Simulation summary

Within HSE06 on r²SCAN geometries, an O atom (bonded to 1 In and 2 Zn; 3.53 Å from the defect) at an O vacancy holding one H (charge -1; as H on metal; the missing O was bonded to 1 In, 1 Ga and 1 Zn; nearest metals In at 1.7 Å, Zn at 1.8 Å, Ga at 2.3 Å, In at 3.7 Å and In at 4.2 Å) in amorphous InGaZnO4 of low density (4.75 g/cm³) (remark: such values missed their lab check; a learned potential made the glass; metals trap two of the electrons, and in HSE06 such forms are almost never as stable as charge +1; the sign means little, as η is near 1) is found to have a quadrupole coupling C_Q of ¹⁷O of 5.37 MHz.